{"formula": "HfBr4 adsorbed on Mo(110), with half a layer of O in threefold hollows (2×1)", "case": "coverage 0.89 per nm², intact", "xc": "r²SCAN+rVV10", "remark": "partly dissociated, with a bond stretched by over 18%", "d_min(Br_ads-Mo_surf) [Å]": 2.73, "d_min(Hf_ads-O_surf) [Å]": 2.02, "largest Br-Hf bond length change upon adsorption [Å]": 0.518}
{"formula": "surface-bound SiBr₄ on silicon-terminated Mo₃Si(110)", "xc": "rev-vdW-DF2", "d_min(Br–Mo), adsorbate Br to surface Mo [Å]": 2.90, "maximum Br-Si bond length within the adsorbate [Å]": 2.27}